{"formula": "Ga1 In4 N5", "sg": "P21", "xc": "HSE", "electron Fermi-surface complexity factor calculated with the HSE06 hybrid functional": 0.9, "effective mass m* of electrons along the axis of smallest mass from the HSE06 hybrid functional [m₀]": 0.10, "HSE06 electron effective mass along the heaviest direction [m₀]": 0.11, "assured electron Fermi-surface complexity factor Nv*K* at the HSE06 level": 0.9, "assured DOS mass md* for electrons from HSE06 [m₀]": 0.10, "minimum vertical separation between the two lowest conduction bands near the CBM (HSE06, up to 5 eV) [eV]": 3.02}
{"formula": "spinel Sn2GeN4", "xc": "HSE", "electron Fermi-surface complexity factor calculated with the HSE06 hybrid functional": 1, "effective mass m* of electrons along the axis of smallest mass from the HSE06 hybrid functional [m₀]": 0.16, "HSE06 electron effective mass along the heaviest direction [m₀]": 0.16, "smallest HSE06 direct gap between the first and second conduction bands near the band edge [eV]": 0.46, "assured electron Fermi-surface complexity factor Nv*K* at the HSE06 level": 1, "assured DOS mass md* for electrons from HSE06 [m₀]": 0.16}
{"formula": "Cd9 O2 S7", "sg": "P21", "xc": "HSE", "electron Fermi-surface complexity factor calculated with the HSE06 hybrid functional": 1, "effective mass m* of electrons along the axis of smallest mass from the HSE06 hybrid functional [m₀]": 0.17, "HSE06 electron effective mass along the heaviest direction [m₀]": 0.18, "smallest HSE06 direct gap between the first and second conduction bands near the band edge [eV]": 1.66, "assured electron Fermi-surface complexity factor Nv*K* at the HSE06 level": 1, "assured DOS mass md* for electrons from HSE06 [m₀]": 0.17}
{"formula": "Cd1 Hg3 O16 Pb1 Sn3 Zn4", "sg": "P2", "xc": "HSE", "electron Fermi-surface complexity factor calculated with the HSE06 hybrid functional": 1, "effective mass m* of electrons along the axis of smallest mass from the HSE06 hybrid functional [m₀]": 0.20, "HSE06 electron effective mass along the heaviest direction [m₀]": 0.23, "smallest HSE06 direct gap between the first and second conduction bands near the band edge [eV]": 2.55, "assured electron Fermi-surface complexity factor Nv*K* at the HSE06 level": 1, "assured DOS mass md* for electrons from HSE06 [m₀]": 0.21}